Within PBEsol, the Σ7 (0001) twist grain boundary in hcp Hf (remark: not checked against measurements) is found to have a W$_{sep}$ of 3.39 J/m2.